Calculated properties

Q: What does DD-r²SCAN + one-dimensional multiphonon theory with HSE06 coupling give for Sc on Hf's site next to interstitial Cu in monoclinic HfO2 (P21/c) (net spin 0 μB at charge +2 and 1 μB at charge +1) (remark: the host also self-traps holes; such values missed their lab check badly, and real capture can be far faster)?
A: The direct multiphonon capture cross-section at 300 K (hole capture at charge +1) is 2.3e-17 cm².

Task: estimate the HISS + one-dimensional multiphonon theory with HSE06 coupling result for gallium-site copper in gallium(III) arsenide (net spin 2 μB at charge 0 and 1 μB at charge -1) (remark: from an extrapolated curve; such values missed their lab check badly, and real capture can be far faster).
Answer: direct multiphonon capture cross-section at 300 K (hole capture at charge -1) 5.5e-14 cm²

Task: estimate the DD-r²SCAN + one-dimensional multiphonon theory with HSE06 coupling result for a complex of a single vacancy and substitutional phosphorus in germanium (net spin 1 μB at charge 0 and 0 μB at charge -1) (remark: the spin is unsure; depends on the cell's size; from an extrapolated curve; near or past the s-wave limit, so it only shows fast capture; such values missed their lab check badly, and real capture can be far faster).
Answer: direct multiphonon capture cross-section at 300 K (hole capture at charge -1) 4.7e-14 cm²

Q: What does HSE06 + one-dimensional multiphonon theory give for oxygen-site selenium in bixbyite indium(III) oxide (net spin 1 μB at charge +3 and 0 μB at charge +2, in a metastable form at charge +3) (remark: it has rearranged away from the named sites; one charge is never the lowest (negative U); from an extrapolated curve; other routes probably dominate; such values missed their lab check badly, and real capture can be far faster)?
A: The direct multiphonon capture cross-section at 300 K (electron capture at charge +3) is 3.5e-21 cm², the direct multiphonon capture cross-section at 150 K (electron capture at charge +3) is 4.6e-23 cm², the direct multiphonon capture cross-section at 450 K (electron capture at charge +3) is 6.3e-20 cm², the direct multiphonon capture coefficient at 300 K (electron capture at charge +3) is 8.8e-14 cm³/s and the activation energy of the capture cross-section near 300 K (electron capture at charge +3) is 0.19 eV.

Task: estimate the HISS + one-dimensional multiphonon theory with HSE06 coupling result for Al on Zn's site next to a vacancy of Zn in InGaZnO4 (P2/m) (with its cations ordered, net spin 1 μB at charge 0 and 0 μB at charge -1) (remark: one charge is never the lowest (negative U); the carrier changes its orbital on the way; such values missed their lab check badly, and real capture can be far faster).
Answer: direct multiphonon capture cross-section at 300 K (electron capture at charge 0) 1.2e-18 cm²

Task: estimate the HISS + one-dimensional multiphonon theory with HSE06 coupling result for aluminum-site bismuth in sapphire (aluminum oxide) (net spin 0 μB at charge 0 and 1 μB at charge -1) (remark: depends on where the coupling is taken; such values missed their lab check badly, and real capture can be far faster).
Answer: direct multiphonon capture cross-section at 300 K (electron capture at charge 0) 1.5e-17 cm²

Q: What does HSE06 + one-dimensional multiphonon theory give for silicon-site copper in disilicon dinitride oxide (Cmc2_1, no. 36) (net spin 3 μB at charge 0 and 2 μB at charge -1) (remark: the carrier moves to other atoms on the way, and a lower barrier may exist; near or past the s-wave limit, so it only shows fast capture; depends on where the coupling is taken; such values missed their lab check badly, and real capture can be far faster)?
A: The direct multiphonon capture cross-section at 300 K (hole capture at charge -1) is 2.6e-13 cm², the direct multiphonon capture cross-section at 150 K (hole capture at charge -1) is 4.7e-13 cm², the direct multiphonon capture cross-section at 450 K (hole capture at charge -1) is 2e-13 cm², the direct multiphonon capture coefficient at 300 K (hole capture at charge -1) is 2e-06 cm³/s and the activation energy of the capture cross-section near 300 K (hole capture at charge -1) is -0.02 eV.

Q: What does HSE06 + one-dimensional multiphonon theory give for a complex of a vacancy on the silicon sublattice and carbon-site boron in 4H-silicon carbide (on the hexagonal site of Si and the quasi-cubic site of C, net spin 1 μB at charge 0 and 2 μB at charge -1, in a metastable form at charge 0) (remark: the same atoms are lower as another defect; may be a broken-symmetry spin state; from an extrapolated curve; other routes probably dominate; such values missed their lab check badly, and real capture can be far faster)?
A: The direct multiphonon capture cross-section at 300 K (hole capture at charge -1) is 5.9e-17 cm², the direct multiphonon capture cross-section at 150 K (hole capture at charge -1) is 6.9e-17 cm², the direct multiphonon capture cross-section at 450 K (hole capture at charge -1) is 7.8e-17 cm², the direct multiphonon capture coefficient at 300 K (hole capture at charge -1) is 5.3e-10 cm³/s and the activation energy of the capture cross-section near 300 K (hole capture at charge -1) is 0.01 eV.

Task: estimate the DD-r²SCAN + one-dimensional multiphonon theory with HSE06 coupling result for a complex of a vacancy on the zinc sublattice and zinc-site silver in zinc(II) oxide (net spin 0 μB at charge -1 and 1 μB at charge -2) (remark: a lower electronic state was found; from an extrapolated curve; other routes probably dominate; depends on where the coupling is taken; such values missed their lab check badly, and real capture can be far faster).
Answer: direct multiphonon capture cross-section at 300 K (hole capture at charge -2) 6.9e-17 cm²

Q: What does DD-r²SCAN + one-dimensional multiphonon theory with HSE06 coupling give for Ni on Ga's site in zinc-blende GaP (F-43m) (net spin 2 μB at charge -1 and 1 μB at charge -2) (remark: other routes probably dominate; such values missed their lab check badly, and real capture can be far faster)?
A: The direct multiphonon capture cross-section at 300 K (electron capture at charge -1) is 1.4e-21 cm².

Q: What does r²SCAN + one-dimensional multiphonon theory with HSE06 coupling give for lanthanum-site vanadium in hexagonal lanthana (net spin 1 μB at charge +3 and 0 μB at charge +2) (remark: one charge would lose its carrier to a band; the host also self-traps holes; from an extrapolated curve; such values missed their lab check badly, and real capture can be far faster)?
A: The direct multiphonon capture cross-section at 300 K (hole capture at charge +2) is 2e-23 cm².

Task: estimate the r²SCAN + one-dimensional multiphonon theory with HSE06 coupling result for a vacancy of N in h-BN (P63/mmc) (net spin 1 μB at charge 0 and 0 μB at charge -1) (remark: such values missed their lab check badly, and real capture can be far faster).
Answer: direct multiphonon capture cross-section at 300 K (electron capture at charge 0) 5.3e-16 cm²

Q: What does HSE06 + one-dimensional multiphonon theory give for Fe on Ga's site next to a vacancy of N in wurtzite GaN (P63mc) (net spin 4 μB at charge +2 and 5 μB at charge +1) (remark: such values missed their lab check badly, and real capture can be far faster)?
A: The direct multiphonon capture cross-section at 300 K (hole capture at charge +1) is 4.4e-18 cm², the direct multiphonon capture cross-section at 150 K (hole capture at charge +1) is 1e-18 cm², the direct multiphonon capture cross-section at 450 K (hole capture at charge +1) is 7.9e-18 cm², the direct multiphonon capture coefficient at 300 K (hole capture at charge +1) is 4.4e-11 cm³/s and the activation energy of the capture cross-section near 300 K (hole capture at charge +1) is 0.04 eV.

Q: What does r²SCAN + one-dimensional multiphonon theory with HSE06 coupling give for calcium-site lanthanum in alpha-calcium fluoride (net spin 1 μB at charge 0 and 0 μB at charge -1, in a metastable form at charge -1) (remark: one charge would lose its carrier to a band; such values missed their lab check badly, and real capture can be far faster)?
A: The direct multiphonon capture cross-section at 300 K (electron capture at charge 0) is 4e-21 cm².

Task: estimate the r²SCAN + one-dimensional multiphonon theory with HSE06 coupling result for gallium-site gold in β-gallium(III) oxide (on the Ga site with 6 O neighbours at a mean 2.00 Å, net spin 0 μB at charge 0 and 1 μB at charge -1) (remark: the host also self-traps holes; other routes probably dominate; such values missed their lab check badly, and real capture can be far faster).
Answer: direct multiphonon capture cross-section at 300 K (hole capture at charge -1) 2.5e-18 cm²

Q: What does HISS + one-dimensional multiphonon theory with HSE06 coupling give for a vacancy on the oxygen sublattice in rhombohedral perovskite LAO (net spin 0 μB at charge +2 and 1 μB at charge +1) (remark: other routes probably dominate; such values missed their lab check badly, and real capture can be far faster)?
A: The direct multiphonon capture cross-section at 300 K (electron capture at charge +2) is 9.8e-15 cm².